{"formula": "Si3N4/GaN(1-100) interface", "case": "model's 12 N atoms bonded to two Si and one H in the amorphous Si3N4 in a stack", "xc": "PBEsol on HSE06 geometries", "remark": "atoms' shifts narrowly missed their lab check; one small model of the interface; includes this model's interface dipole", "⟨ΔE_B⟩ of N 1s (initial state, zero at the mean line inside the GaN) [eV]": -1.26, "minimum initial-state N 1s core-level shift relative to the mean line inside the GaN [eV]": -1.77, "maximum nitrogen 1s binding-energy shift neglecting final-state relaxation, relative to the GaN-interior mean [eV]": -0.42}
{"formula": "Si4O5N2 on Si(001)", "case": "model's 2 N atoms bonded to two Si and one H in the amorphous Si4O5N2 in a stack", "xc": "PBEsol on HSE06 geometries", "remark": "atoms' shifts narrowly missed their lab check; one small model of the interface", "mean N 1s chemical shift (initial state) from the average binding energy in the bulk-like region of the amorphous Si4O5N2 [eV]": -0.04, "lowest value of the initial-state N 1s core-level shift (CLS) with the mean line inside the a-Si4O5N2 layer taken as zero [eV]": -0.23, "maximum initial-state N 1s XPS chemical shift, measured from the mean peak position inside the amorphous Si4O5N2 [eV]": 0.14}
{"formula": "TiN(111)–orthorhombic Hf0.5Zr0.5O2–TiN(111) sandwich structure with its oxygen content raised by 5.6 atoms/nm²", "case": "model's 60 N atoms bonded to six Ti in the electrode in a stack", "xc": "PBEsol on r2SCAN geometries", "remark": "atoms' shifts narrowly missed their lab check; one small model of the interface; the oxide has a head-to-head domain wall", "mean initial-state N 1s BE shift vs. the mean BE inside the electrode [eV]": 0.29, "lowest N 1s binding energy shift without final-state screening, with zero at the mean line in the electrode interior [eV]": -0.03, "maximum initial-state N 1s binding energy minus the mean value inside the electrode [eV]": 0.53}
{"formula": "HfO2/GaN(0001) interface", "case": "model's 12 N atoms bonded to three Ga and one Hf in the GaN in a stack", "xc": "PBEsol on HSE06 geometries", "remark": "atoms' shifts narrowly missed their lab check; one small model of the interface", "⟨ΔE_B⟩ of N 1s (initial state, zero at the mean line inside the GaN) [eV]": -0.27, "minimum initial-state N 1s core-level shift relative to the mean line inside the GaN [eV]": -0.52, "maximum nitrogen 1s binding-energy shift neglecting final-state relaxation, relative to the GaN-interior mean [eV]": -0.04}
{"formula": "monoclinic ZrO2(010) between TiN(001) electrodes", "case": "model's 13 N atoms bonded to five Ti and one Zr in the electrode in a stack", "xc": "PBEsol on r2SCAN geometries", "remark": "atoms' shifts narrowly missed their lab check; one small model of the interface; the stack has a lower, rebuilt form; the stack's own moments are left out", "mean initial-state N 1s BE shift vs. the mean BE inside the electrode [eV]": 0.02, "lowest N 1s binding energy shift without final-state screening, with zero at the mean line in the electrode interior [eV]": -0.18, "maximum initial-state N 1s binding energy minus the mean value inside the electrode [eV]": 0.22}
{"formula": "MIM structure with a monoclinic HfO2(010) dielectric and TiN(001) electrodes", "case": "model's 12 N atoms bonded to five Ti and one Hf in the electrode in a stack", "xc": "PBEsol on r2SCAN geometries", "remark": "atoms' shifts narrowly missed their lab check; one small model of the interface; the stack has a lower, rebuilt form", "mean initial-state N 1s BE shift vs. the mean BE inside the electrode [eV]": -0.03, "lowest N 1s binding energy shift without final-state screening, with zero at the mean line in the electrode interior [eV]": -0.20, "maximum initial-state N 1s binding energy minus the mean value inside the electrode [eV]": 0.12}
{"formula": "TaN(001)–amorphous Al2O3–TaN(001) junction", "case": "model's 14 N atoms bonded to five Ta in the electrode in a stack", "xc": "PBEsol on r2SCAN geometries", "remark": "atoms' shifts narrowly missed their lab check; one small model of the interface; the stack has a lower, rebuilt form", "mean initial-state N 1s BE shift vs. the mean BE inside the electrode [eV]": -0.20, "lowest N 1s binding energy shift without final-state screening, with zero at the mean line in the electrode interior [eV]": -0.45, "maximum initial-state N 1s binding energy minus the mean value inside the electrode [eV]": -0.01}
{"formula": "SiO2 on polar Al0.25Ga0.75N surfaces", "case": "model's 2 N atoms bonded to three Ga and one H in the Al0.25Ga0.75N in a stack", "xc": "PBEsol on HSE06 geometries", "remark": "atoms' shifts narrowly missed their lab check; one small model of the interface", "⟨ΔE_B⟩ of N 1s (initial state, zero at the mean line inside the Al0.25Ga0.75N) [eV]": 0.15, "minimum initial-state N 1s core-level shift relative to the mean line inside the Al0.25Ga0.75N [eV]": 0.08, "maximum nitrogen 1s binding-energy shift neglecting final-state relaxation, relative to the Al0.25Ga0.75N-interior mean [eV]": 0.21}
{"formula": "Si3N4 on polar Al0.25Ga0.75N surfaces", "case": "model's 3 N atoms bonded to two Ga, one Al and one H in the Al0.25Ga0.75N in a stack", "xc": "PBEsol on HSE06 geometries", "remark": "atoms' shifts narrowly missed their lab check; one small model of the interface", "⟨ΔE_B⟩ of N 1s (initial state, zero at the mean line inside the Al0.25Ga0.75N) [eV]": 0.35, "minimum initial-state N 1s core-level shift relative to the mean line inside the Al0.25Ga0.75N [eV]": 0.28, "maximum nitrogen 1s binding-energy shift neglecting final-state relaxation, relative to the Al0.25Ga0.75N-interior mean [eV]": 0.46}
{"formula": "SiO2 on polar GaN surfaces", "case": "model's 64 N atoms bonded to four Ga in the GaN in a stack", "xc": "PBEsol on HSE06 geometries", "remark": "atoms' shifts narrowly missed their lab check; one small model of the interface", "⟨ΔE_B⟩ of N 1s (initial state, zero at the mean line inside the GaN) [eV]": -0.03, "minimum initial-state N 1s core-level shift relative to the mean line inside the GaN [eV]": -0.67, "maximum nitrogen 1s binding-energy shift neglecting final-state relaxation, relative to the GaN-interior mean [eV]": 0.47}
{"formula": "TaN(001)–amorphous HfO2–TaN(001) junction", "case": "model's 12 N atoms bonded to five Ta and one Hf in the electrode in a stack", "xc": "PBEsol on r2SCAN geometries", "remark": "atoms' shifts narrowly missed their lab check; one small model of the interface", "mean initial-state N 1s BE shift vs. the mean BE inside the electrode [eV]": -0.16, "lowest N 1s binding energy shift without final-state screening, with zero at the mean line in the electrode interior [eV]": -0.63, "maximum initial-state N 1s binding energy minus the mean value inside the electrode [eV]": 0.18}